First-principles data

We ran HSE06 on CsCuS3 (C2/c) and found that its calculated energy band gap is 1.89 eV.